fluorinated monoclinic HfO2(001), with 7.6 bridging F per nm², Mo atom (bonded to 6 F, and to O of the surface) of intact adsorbed MoF6, coverage 0.95 per nm² by r²SCAN+rVV10 (remark: one of several forms of this termination; the surface is metastable, as it has a lower form; partly dissociated, with a bond stretched by over 18%; at best metastable, as a reacted form is lower) => d_min(Mo–F) 1.80 Å, length of the longest molybdenum–fluorine bond 2.17 Å, adsorbate–substrate bond distance d(Mo–O) 1.84 Å, height above the topmost non-hydrogen atom of the adsorbate-free surface 1.5 Å